DFT results

| Formula | System | Method | Remark | Result |
|---|---|---|---|---|
| Mo on Si's site in a stack of amorphous SiO2 between Mo(110) electrodes with 1.8 more O per nm² | N = 8.9×10¹³ cm⁻², a-SiO2 site coordinated to 4 O, 9.1 Å from the electrode's outermost plane at interface 1 | LAK | one site in one model | charge state adopted at the electrode's Fermi energy 0.00 e; Bader electron transfer from the defect to the electrode -0.06; Bader charge of the Mo atom 2.33 e |
| vacant O site in a metal–insulator–metal structure of orthorhombic Hf0.5Zr0.5O2 and (111)-oriented TiN electrodes with 5.6 extra O atoms per square nanometer | in orthorhombic Hf0.5Zr0.5O2, 8.8 Å from the outermost electrode plane at interface 2, site coordinated by 1 Hf and 2 Zr, 6.3×10¹³ cm⁻² | r2SCAN | one site in one model; the oxide holds a little charge at the Fermi level | charge state adopted at the electrode's Fermi energy 0.00 e |
| oxygen vacancy in TaN(001)/a-HfO2/TaN(001) stack with 4.8 extra O atoms per nm² | N = 8.0×10¹³ cm⁻², a-HfO2 site coordinated to 3 Hf, 5.7 Å from the electrode's outermost plane at interface 1 | LAK | one site in one model; only metastable here; another charge is nearly as low | charge state adopted at the electrode's Fermi energy 0.00 e |
| La on Hf's site in a stack of monoclinic HfO2(010) between TiN(001) electrodes | monoclinic HfO2 region, 4.5 Å away from the last atomic plane of the electrode at interface 1, bonded to 6×O, 9.4×10¹³ cm⁻² | LAK | one site in one model; the defect moves or rebonds away from this site | charge state adopted at the electrode's Fermi energy -1 e; Bader electron transfer from the defect to the electrode -0.53; Bader charge of the La atom 2.23 e |